Simulation summary

- solution-phase [Ru(NH3)5(H2O)2]⁴⁺ in H2O, capped trigonal prismatic, singlet: B3LYP-D4/C-PCM with 12 explicit outer waters mean Ru–N(ammine) distance 2.119 angstrom, mean ruthenium–oxygen distance for inner-sphere water ligands 2.089 angstrom, count of donated hydrogen bonds to outer-sphere water 14, number of hydrogen bonds accepted from outer-sphere water molecules 1